[r2SCAN meta-GGA] reduced-density amorphous InGaZnO4 (ρ = 5.53 g cm⁻³), O atom (bonded to 2 In and 2 Zn; 3.65 Å from the defect) at an O vacancy holding two H (charge 0; as two H on metals; the missing O was bonded to 3 In and 1 Ga; nearest metals Ga at 1.9 Å, In at 2.3 Å, In at 2.4 Å, In at 2.8 Å and In at 3.6 Å) (remark: such values missed their lab check; a learned potential made the glass; includes a lasting rearrangement of the glass): ¹⁷O quadrupole coupling constant (C_Q) = -1.93 MHz, EFG tensor asymmetry = 0.29